Calculated properties

| Formula | Symmetry | Theory | Net moment [μB per atom] |
|---|---|---|---|
| Ca₃HgO₄ | R3̄ | r²SCAN | 0.00 |